{"formula": "beta-Si3N4", "sg": "P63/m", "case": "Mg on Si's site, charge 0, spin 1, about Cs symmetry, nucleus: N with 3 Si at 1.74 to 1.77 Å, 2.84 Å from the atom with the most spin, mean of 2 alike", "xc": "HSE", "a_iso(¹⁴N) [MHz]": 3.12, "axial part b of the ¹⁴N hyperfine interaction (A∥ = a_iso + 2b) [MHz]": 2.52, "¹⁴N quadrupole coupling constant e²qQ/h [MHz]": -1.48, "ηQ": 0.03, "net unpaired spin inside the atomic Voronoi polyhedron [electrons]": 0.087, "integrated s spin density inside the atomic PAW sphere [electrons]": 0.003}